First-principles data

When a polar o-phase (Pca21) HfO2 (101) film with 8 layers of metal ions and vacuum on both sides (c-axis polarization, per 36 Å² cell: 1 extra NH2⁻ on the positive side, 1 extra H⁺ on the negative side) is calculated with r2SCAN+rVV10 (remark: not checked against measurements), the cation sublattice layer spacing L1–L2 (L1 at the positive face of the polarization P) is 1.645 angstrom, the cation sublattice layer spacing L2–L3 (L1 at the positive face of the polarization P) is 1.854 angstrom, the cation sublattice layer spacing L3–L4 (L1 at the positive face of the polarization P) is 1.818 angstrom, the cation sublattice layer spacing L4–L5 (L1 at the positive face of the polarization P) is 1.819 angstrom, the cation sublattice layer spacing L5–L6 (L1 at the positive face of the polarization P) is 1.783 angstrom and the cation sublattice layer spacing L6–L7 (L1 at the positive face of the polarization P) is 1.912 angstrom.
We ran r2SCAN+rVV10 on a T-phase (P42/nmc) ZrO2 (112) film with 8 layers of metal ions and vacuum on both sides (ε∥ = -3% (biaxial), both faces clean, (hkl) in the 3.6 × 3.6 × 5.2 Å setting) (remark: not checked against measurements; it may have no barrier to the lower form; only metastable) and found that its interlayer spacing between cation layers 1 and 2 (numbered from the surface, averaged over both faces) is 1.637 angstrom, its interlayer spacing between cation layers 2 and 3 (numbered from the surface, averaged over both faces) is 1.973 angstrom, its interlayer spacing between cation layers 3 and 4 (numbered from the surface, averaged over both faces) is 1.907 angstrom and its interlayer spacing between cation layers 4 and 5 (numbered from the surface, averaged over both faces) is 1.839 angstrom.
We ran r2SCAN+rVV10 on a free-standing (001) film of 6 cation layers cut from polar orthorhombic (Pca21) Hf0.5Zr0.5O2 (polar axis c, Hf and Zr in alternate planes, at +1.5% biaxial strain, with 1 × (OH⁻ added on the positive face and H⁺ added on the negative face) per 27 Å² cell) (remark: not checked against measurements) and found that its cation sublattice layer spacing L1–L2 (L1 at the positive face of the polarization P) is 2.390 angstrom, its cation sublattice layer spacing L2–L3 (L1 at the positive face of the polarization P) is 2.485 angstrom, its cation sublattice layer spacing L3–L4 (L1 at the positive face of the polarization P) is 2.487 angstrom, its cation sublattice layer spacing L4–L5 (L1 at the positive face of the polarization P) is 2.522 angstrom and its cation sublattice layer spacing L5–L6 (L1 at the positive face of the polarization P) is 2.468 angstrom.